Compound  System  Functional  Remark  Result
O_i at the (100) 180° domain wall in Pca2₁ Hf0.5Zr0.5O2  DW with inverted tetragonal pattern and registered polar layers, planar cation ordering alternating along c, defect charge -2, at (0, 0, 0.5) in non-polar parent-cell coordinates, wall area per defect 51 Å²  r2SCAN on r2SCAN+rVV10 geometries  not checked against measurements; the extra O can hold its layer partly reversed; the wall slides freely from some places; uncorrected for its images' field, which can attract the wall  binding energy to the wall (positive if they attract) 0.376 eV
F in place of O at the 180° domain wall on (100) in tetragonal BaTiO3  with a and b clamped to SrTiO3, charge +1, defect at (0.5, 0.5, 0) of the non-polar parent's cell, one defect per 65 Å² of wall  PBEsol on r2SCAN+rVV10 geometries  not checked against measurements; the defect partly reverses its neighbours; uncorrected for its images' field, which can attract the wall  binding energy to the wall (positive if they attract) 0.032 eV; size of its energy difference between the two domains 0.000 eV
iron substituting for gallium at the 180-degree domain wall on (21-30) in wurtzite GaN  IDB* inversion domain boundary, kinks every 2½ unit cells, wall step by motion of these kinks, defect charge 0, 1 defect per 87 Å² of wall  PBEsol on r2SCAN+rVV10 geometries  not checked against measurements  binding energy to the wall (positive if they attract) 0.089 eV; size of its energy difference between the two domains 0.000 eV
strontium replacing hafnium paired with a vacancy of oxygen at the 180-degree domain wall on (100) in polar orthorhombic (Pca21) Hf0.5Zr0.5O2  tetragonal distortion pattern reversed, polar layers aligned, cation layers alternating along c, charge state 0, defect pair at (0, 0, 0) and (0.25, -0.25, 0.25) in the nonpolar parent cell, 3-fold coordinated O site, wall area 51 Å² per pair  r2SCAN+rVV10  not checked against measurements; the wall slides freely from some places  binding energy to the wall (positive if they attract) 1.214 eV